Computed values

DFT (r2SCAN) run on Hf2 Mg1 S6 Yb1 [C2/m, no. 12] finished: bulk modulus = 49 GPa
DFT (r2SCAN) run on yttrium carbodiimide [C2/m, no. 12] finished: bulk modulus = 66 GPa